First-principles data

formula; case; functional; remark; ω_harm [cm-1]
α-cristobalite SiO2(101) slab bearing 4.9 single silanols (≡Si-OH) per square nanometer of surface; "loss peak (mostly the O-H stretch of weakly hydrogen-bonded OH bonded to Si; the lower in wavenumber of 2 such) in the infrared difference spectrum (after less before, reacting groups only, field normal to the surface, 20 cm-1 line width) of the step La-O-H* + HfCl4 → La-O-HfCl3* + HCl (earlier: LaCp3 binds at O-H and loses Cp as CpH, then H2O replaces the grafted group's Cp with OH, releasing CpH (twice)), cell covering 1.6 square nanometres"; r²SCAN+rVV10; "such values missed their lab check in r2SCAN+rVV10; other bonds also changed, which the equation doesn't show; the product may have lower forms"; 3753